HISS predicts that an As dangling bond (backed by one As, one Ga and one In) with added H near the interface of Al2O3 on As-terminated In0.5Ga0.5As(001) (0.9 Å into the In0.5Ga0.5As from interface 1, the upper As-terminated (001) face of In0.5Ga0.5As against Al2O3) (remark: one site in one model; a lower structure may be missing; includes a wider rearrangement of the stack; the defect moves or rebonds away from this site; the same calculation in HSE06 missed its lab check) has an Et − Ev (0/-2), In0.5Ga0.5As of 0.77 eV.